DFT results

With r²SCAN+U, we obtain for KCu₃Ni₃Sc(P₂O₇)₄ (P1) a calculated density of 3.93 g/cm3 and a decomposition energy ΔEd (compound minus competing phases) of 43 meV per atom.
Calculations on NiIr₂ (Immm) with r2SCAN yield a formation energy of 0.0 eV per atom.
Calculations on Sr₁₀Ca₂Ga₄Al₁₀O₃₂Te (I4̄) with HSE06 yield a calculated E_gap of 2.6 eV.
Calculations on Ca₂LaAl₃Sn₂O₁₂ (I4₁/acd) with r²SCAN+rVV10 yield a cell volume per atom of 12 Å³ per atom.
Calculations on the (100) surface of AgAlGeS4 (I-4) (slab: large) with the study of adsorption in HSE06+D4 (starting from r²SCAN's structures) yield an energy of adsorption of CO from the D4-corrected HSE06 hybrid functional of -0.77 eV.
Calculations on the (110) surface of Ru2TaIn (Fm-3m) with r2SCAN yield a surface formation energy of 2.3 J m⁻².
Calculations on In₃AlAs₄ (P4̄3m) with HSE06 yield a formation energy of -0.4 eV per atom.
With r2SCAN, we obtain for Tc2CoRu (Pmmn) a formation energy of 0.0 eV per atom.
Calculations on Ga₅AlO₉ (P3̄) with HSE06 yield a calculated E_gap of 5.1 eV.
Calculations on KNbTeO₆ (P312) with r2SCAN yield a magnetization M of 0.0 μ_B/atom.
With HSE06, we obtain for LiMg₄Be₆AlH₂₄ (Cm) a calculated minimum direct band gap of 5.57 eV.
With HSE06 with spin-orbit coupling, we obtain for CaMgSnTe₃ (P3m1) an Eg,dir − Eg (HSE06+SOC) of 0.29 eV and a HSE06 energy gap without minus with spin-orbit interaction of 0.10 eV.